Cs2SiB4O9 (C2) by r2SCAN meta-GGA -> magnetic moment 0.00 μB/atom
Tl$_{2}$Te$_{4}$Br (Cmmm) by r²SCAN+rVV10 -> E$_{form}$ -0.30 eV atom⁻¹
PdAu$_{2}$O$_{4}$ (P4/m), temperature: 300 by Boltzmann equation in PET-MAD, on a structure that the potential relaxed and DFT didn't -> coherence fraction κ$_{C}$/κ$_{L}$ at room temperature (MLIP, BTE) 0.0 %, relative weight of the four-phonon channel in the scattering of phonons that carry heat, from MLIP-based Boltzmann transport at room temperature 6 %, MFP below which phonons contribute 50% of κ$_{lat}$ at room temperature (ML potential, BTE) 146.3 nm
Ca$_{2}$BeI$_{4}$Br$_{2}$ (Cm) by r²SCAN+rVV10 -> magnetic moment 0.00 μB/atom
HBO$_{2}$ (Cc) by HSE06 hybrid DFT -> computed smallest valence-to-conduction band separation at the same k-point 9.53 eV
ZrGeSb (P4/nmm), element: Sb by PBEsol, harmonic -> one-dimensional root mean square displacement of antimony atoms at 298 K (PBEsol) 0.072 Å
Ba$_{2}$IrPtBr (P-6m2) by r²SCAN+rVV10 -> E$_{form}$ -1.20 eV atom⁻¹
SrAu$_{2}$O$_{4}$ (I4$_{1}$/a) by r2SCAN meta-GGA -> proportion of κ$_{L}$ due to wave-like phonon tunnelling at room temperature (Boltzmann equation, r2SCAN) 1 %, ratio of maximum to minimum directional lattice thermal conductivity at room temperature from the Boltzmann transport equation with the r2SCAN functional 1.23, κ$_{lat}$ along the lowest-conductivity axis (T = 300 K, BTE, r²SCAN) 13.65 W/mK, r2SCAN average phonon linewidth-to-frequency ratio at room temperature 0.9 %, phonon thermal conductivity κ$_{ph}$ in the direction where it is highest, from the Boltzmann equation with r2SCAN at room temperature 16.79 W/mK, mean free path above which phonons carry half of the heat at room temperature (Boltzmann transport, r²SCAN) 83.0 nm
Ca3TlN (Pm-3m) by DFT (PBE) -> E$_{form}$ -0.63 eV atom⁻¹
LiMgPt2 (Imm2) by r2SCAN meta-GGA -> V/N 14.8 Å^3/atom
YPt$_{3}$H$_{3}$ (P6$_{3}$/mmc) by r2SCAN meta-GGA -> density 13.96 g/cm3, formation energy with respect to competing phases -6 meV per atom, cohesive energy E$_{c}$ 4.64 eV atom⁻¹, density of states at the Fermi level 0.381 per eV per atom
CaMnNiGe2 (P4/nmm) by r2SCAN meta-GGA -> spin polarization P of the electric current (P < 0 for minority spin) 0.0 %, smallest principal plasma frequency 2.33 eV, largest principal value of the plasma frequency tensor 3.70 eV, ρλ 19.4 10⁻¹⁶ Ω m², resistivity–mean free path product along the most favorable axis 15.6 10⁻¹⁶ Ω m², resistivity–mean free path product along the least favorable axis 37.0 10⁻¹⁶ Ω m²
RbAuBr4 (P21/c) by r2SCAN meta-GGA -> magnetic moment 0.00 μB/atom
Li$_{5}$Pd$_{4}$ (P-3m1) by DFT (PBEsol) -> logarithmic average phonon frequency ω$_{log}$ 14.1 meV, λ⟨ω²⟩ 122 meV²
LiCd2AsI2 (I-4m2) by HISS -> computed electronic band gap at the HISS level 2.23 eV, computed HISS minimum direct gap minus fundamental gap 0.20 eV
cubic LiZnSb by HSE06 hybrid DFT -> V/N 20.6 Å^3/atom